crystal; symmetry; functional; remark; formation enthalpy [eV/atom]
CaCP₂; R3̄m; r2SCAN; -; -0.2
InAl₃AsP₃; Amm2; PBEsol; -; -0.4
In2AlP2As; P-3m1; PBEsol; -; -0.1
ScBiSb₂Te₆; R3m; rSCAN; doubtful: it includes the strain energy of another functional's geometry; -0.5
GaAl5P3As3; Pmm2; PET-OMAD-S (machine-learned potential); -; -0.5
Mg₂Zr₂Au₂AgZn; P4̄m2; r2SCAN; -; -0.5
Hf3ZrIn2; P-3m1; PET-OMAD-S (machine-learned potential); -; -0.2
BaSr3I4Br4; Pm; rev-vdW-DF2; doubtful: it includes the strain energy of another functional's geometry; -2.3
CaZn₃; Pm3̄m; HSE06; -; 0.0
CaZnO₂; P4/mmm; OFR2; -; -2.1
Ag₂InAlSe₄; I4̄; optB86b-vdW; doubtful: it includes the strain energy of another functional's geometry; -0.5
Hf2AlN MAX phase; P63/mmc; LDA; -; -1.3